{"formula": "IrSbS", "sg": "Pca21, #29", "xc": "r²SCAN + spin-orbit coupling", "remark": "The undoped crystal's own electrons and holes change the coefficient by 10 μV/K or more up to 10¹⁸ per cm³ at 900 K, and the second set's often at heavier doping and lower temperature too. Those values hang on the gap, and on giving electrons and holes the same relaxation time. r2SCAN usually makes a gap too narrow. HSE06 gives these bands a gap of 1.79 eV", "ratio of electrical conductivity to relaxation time at 900 K without doping [×10¹⁸ per Ω m s]": 0.0038}
{"formula": "Ca2Ni3O8", "sg": "C2/m, #12", "xc": "r²SCAN+U", "phonon free energy Fph(50 K) [meV/atom]": 77, "phonon free energy Fph(100 K) [meV/atom]": 76, "phonon free energy Fph(200 K) [meV/atom]": 71, "phonon free energy Fph(298 K) [meV/atom]": 59, "phonon free energy Fph(600 K) [meV/atom]": -12, "phonon free energy Fph(1000 K) [meV/atom]": -159}